Calculated properties

CH2C(C)O* on Ru(0001) by optB88-vdW//rev-vdW-DF2 (remark: the same calculation in rev-vdW-DF2 missed its lab check) -> reaction energy to form it from the gases CH4, H2O and H2 3.17 eV